Computed values

## amorphous SiO2 surface with a coverage of 4.1 OH/nm², etch step (*O)2SiF2 + H2S(g) → (*O)SiF2(SH) + *OH (H2S breaking the Si-O back bond; once the site has reacted with 1 HF), Si site, starting coordination 2 F (1.57, 1.58 Å) + 2 O (1.60, 1.61 Å), rupture of the 1.61 Å bond, lateral cell area 1.45 nm²
r2SCAN+rVV10 results
remark: one patch of a glass that a learned potential made; one site of one small amorphous model; the surface is metastable, as it has a lower form
barrier ZPE correction (referenced to the adsorbed initial state): -0.04 eV
ΔZPE (separated reactants → TS): 0.01 eV
vibrational zero-point correction to ΔE_ads of the unreacted molecule: 0.06 eV
zero-point vibrational energy (ZPVE) contribution to the reaction energy from isolated reactants to product: 0.11 eV

## H-Si(110) surface with each top Si atom singly terminated, etch step (*Si)(*SiH)2SiF + HF(g) → (*SiH)2SiF2 + *SiH (HF breaking the Si-Si back bond), A_cell = 1.25 nm²
r2SCAN+rVV10 results
barrier ZPE correction (referenced to the adsorbed initial state): -0.08 eV
ΔZPE (separated reactants → TS): -0.02 eV
vibrational zero-point correction to ΔE_ads of the unreacted molecule: 0.06 eV
zero-point vibrational energy (ZPVE) contribution to the reaction energy from isolated reactants to product: 0.02 eV

## otherwise H-covered Si(001)-2×1, reaction Si3H8(g) → Si2H5* + SiH3* (dissociative adsorption) at neighbouring atoms of two dimers in one row (bare Ge and bare Ge), 2.36 nm² cell
r2SCAN+rVV10 results
zero-point vibrational contribution to the activation energy out of the adsorbed precursor state: 0.01 eV
ZPE(TS) − ZPE(separated reactants): 0.03 eV
zero-point vibrational contribution to ΔE_ads in the pre-reaction state: 0.01 eV
zero-point correction to ΔE_rxn, from the separated reactants to the product: 0.06 eV